{"compound": "CsVBr6", "space_group": "C2/m", "system": "fixed CsVCl6 cell", "method": "GGA-PBEsol", "electronic density of states near the Fermi level (within about 0.2 eV) [states/eV per atom]": 0.259}